First-principles data

Formula  Space group  Theory  Remark  Result
AlPt5Fe2  #123  r²SCAN  the crystal is unstable  energy released in the reaction with solid sulfur 1.19 eV per S atom
Ni2SbTe  #187  r²SCAN  the crystal is unstable  energy released in the reaction with solid sulfur 1.51 eV per S atom
Sn2Pd6Ge  #189  r²SCAN  -  energy released in the reaction with solid sulfur 0.43 eV per S atom; mass of S taken up in step 1 relative to initial sample mass 13.5 %
CuPt2Fe  #139  r²SCAN  -  energy released in the reaction with solid sulfur 0.76 eV per S atom; mass of S taken up in step 1 relative to initial sample mass 25.2 %
full-Heusler FeCo2Ge  -  r²SCAN  -  energy released in the reaction with solid sulfur 0.82 eV per S atom; mass of S taken up in step 1 relative to initial sample mass 43.4 %
RhTe3  #58  r²SCAN  -  energy released in the reaction with solid sulfur 0.14 eV per S atom; mass of S taken up in step 1 relative to initial sample mass 17.6 %
1T-NiTe2  #164  r2SCAN+rVV10  -  energy released in the reaction with solid sulfur 0.33 eV per S atom
CuPt4Fe3  #123  r²SCAN  -  energy released in the reaction with solid sulfur 0.79 eV per S atom; mass of S taken up in step 1 relative to initial sample mass 19.0 %